{"formula": "D019 Fe3Ga", "sg": "P6_3/mmc", "xc": "HSE", "density of states within about 0.4 eV of the Fermi energy [states/eV per atom]": 0.371, "spin polarisation in the vicinity of the Fermi level [%]": -33.08, "maximum local spin moment [μ_B]": 3.081, "measured": "Fe3Ga (Fm-3m): ordered moment = 1.5 μB (for Fe, 298 K, site A)"}
{"formula": "HfNb3CN2", "sg": "C2", "case": "C-site B, substitution level 1/5", "xc": "HSE", "density of states within about 0.4 eV of the Fermi energy [states/eV per atom]": 0.306}